PET-OMat-S (machine-learned potential) run on tetragonal NiScMg (P4/mmm) finished: formation energy per atom = -0.25 eV atom⁻¹
DFT (r2SCAN) run on IrRh2In3 (Cmmm), (010) surface, 19.7 Å film finished: average nearest-neighbor distance = 2.750 Å, film thickness t from the outermost nuclear positions = 18.14 Å, shortest interatomic distance = 2.680 Å
DFT (PBEsol) run on Fe5Ni3Ir3Ga (C2) finished: atomic volume = 11.9 Å3/atom
DFT (PBEsol) run on hexagonal Fe3Y2Si(10-10) surface (P6_3/mmc), thickness t = 8.8 Å finished: magnetization M = 0.85 Bohr magnetons per atom
hybrid DFT (HSE06) run on monoclinic ordered InP0.5As0.5(010) surface (Cm), thickness t = 8.5 Å finished: computed Eg (direct) = 1.692 eV
HSEsol run on triclinic MgGeF4 (P1), 2D form, 1L nanosheet finished: CBM depth below vacuum = 1.20 eV
rVV10 run on cubic UB12(001) surface (Fm-3m), thickness t = 11.1 Å finished: electronic density of states near the Fermi level (within about 0.2 eV) = 0.418 states/eV per atom
DFT (r2SCAN) run on monoclinic PbBa2SrTe4 (P2/m) finished: hole conductivity effective mass (directional harmonic mean) = 0.637 m0
DFT (r2SCAN) run on tetragonal InNi2Np2(100) surface (P4/mbm), thickness t = 7.0 Å (remark: not the ground state) finished: work function Φ = 3.07 eV
hybrid DFT (HSE06) run on TaNbGe4 (C2/m), (010) surface, 10.1 Å film (remark: doubtful: it includes the strain energy of another functional's geometry) finished: surface energy per unit area = 2.09 J m⁻²
SevenNet-0 (machine-learned potential) run on tetragonal Bi8Mg4Ca3Ba (I4mm) finished: VRH shear modulus G = 9.51 GPa, modulus of elasticity (Hill average) = 25.00 GPa, maximum zone-centre phonon frequency ω_max of the modelled cell = 205.9 cm-1, ΔE_mix vs. P4/nmm BaMgBi2 and P4/nmm CaMgBi2 = 4.758 meV atom⁻¹, ν (Hill average) = 0.314, polycrystalline longitudinal sound velocity = 2.303 km/s
HSE03 run on monoclinic InCuMgTe3(010) surface (Cm), thickness t = 6.6 Å finished: computed Eg (direct) = 1.514 eV
DFT (r2SCAN) run on cubic Laves phase Cr2Ta, Bi_Cr, 1 out of 16 finished: electronic density of states near the Fermi level (within about 0.4 eV) = 0.859 states/eV per atom
r²SCAN+D3(BJ) run on InGa3Se3S (Pm), sheet, 1 layer finished: average nearest-neighbor distance = 2.432 Å, out-of-plane distance between the outermost atoms = 5.082 Å, lattice constant a = 3.767 Å, unit cell dimension b = 6.535 Å
WC run on orthorhombic Ag6Au2Sb (Immm) finished: computed band gap Eg = 0.00 eV
hybrid DFT (HSE06) run on tetragonal AlCo2RuC (P4/mmm) (remark: doubtful: it includes the strain energy of another functional's geometry) finished: formation energy per atom = -0.17 eV atom⁻¹
DFT (PBEsol) run on LiNbO3-type ZnTiO3 (R3c) finished: bulk modulus = 195 GPa
HISS+SOC run on monoclinic Bi5SbS4Te5 (Cm) finished: computed band gap Eg = 0.28 eV
DFT (r2SCAN) run on FeCo5Al4 (P4/mmm), (110) surface, 8.0 Å film finished: magnetization M = 0.70 Bohr magnetons per atom
rev-vdW-DF2 run on rhombohedral Sn2Ca (R-3m), Cd_Sn (6-fold site), 1 out of 16 finished: substitutional energy = 0.28 eV
r²SCAN+SOC run on InP(110) surface, thickness t = 6.2 Å (remark: doubtful: it includes the strain energy of another functional's geometry) finished: surface energy per unit area = 0.77 J m⁻² [experiment: surface energy 0.86 J/m² ((110) face, fracture surface energy)]
DFT (PBEsol) run on tetragonal ordered Ba0.5Ca0.5Te2 (P4/nbm), Na_Ca, 1 out of 8 finished: substitutional energy = 1.66 eV
DFT (r2SCAN) run on Bi2Te3, 2D form finished: CBM depth below vacuum = 4.15 eV
r²SCAN+rVV10+SOC run on monoclinic TaCs2F2Br4(110) surface (C2/m), thickness t = 18.3 Å finished: surface energy per unit area = 0.14 J m⁻²
WC run on monoclinic Zn2CdCa3N2As2 (Pm) (remark: doubtful: it includes the strain energy of another functional's geometry) finished: ΔE_mix vs. P21/m Ca2ZnNAs and P21/m Cd2ZnNAs = -31.46 meV atom⁻¹
DFT-LDA run on SiC (Cm), (010) surface, 7.4 Å film (remark: doubtful: it includes the strain energy of another functional's geometry) finished: surface energy per unit area = 1.39 J m⁻² [experiment: SiC (phase not stated): mean surface energy 2.8 J/m² (ceramic)]
optPBE-vdW run on tetragonal In2Ni9La(100) surface (P4/mbm), thickness t = 4.1 Å finished: work function Φ = 4.77 eV
DFT (PBEsol) run on tetragonal Ni5Pd4Fe2Mn (P4mm), neutral V_Ni (next to 4 Fe and 8 Pd), 48-atom simulation cell finished: electronic density of states near the Fermi level (within about 0.4 eV) = 0.853 states/eV per atom, spin polarisation in the vicinity of the Fermi level = -34.26 %, net spin magnetisation per cell = 55.5 μ_B, largest local spin magnetic moment μ_spin = 3.512 μ_B
rev-vdW-DF2 run on rhombohedral Sn6AgCuAu6 (R3) finished: computed band gap Eg = 0.00 eV
DFT (r2SCAN) run on BaRh2Sb (R-3m), (11-20) surface, 6.7 Å film finished: electronic density of states near the Fermi level (within about 0.2 eV) = 0.487 states/eV per atom
hybrid DFT (HSE06) run on rhombohedral SnScO2(11-20) surface (R-3m), thickness t = 8.0 Å finished: computed band gap Eg = 0.00 eV
PBEsol+DMFT run on trigonal Ga2V3HfN2 (P3m1), C_N (next to 3 Hf and 3 V), 1 out of 8 finished: maximum long-time d-shell magnetic moment in the paramagnetic phase = 0.464 μ_B, instantaneous d-shell moment (maximum over sites) = 1.874 μ_B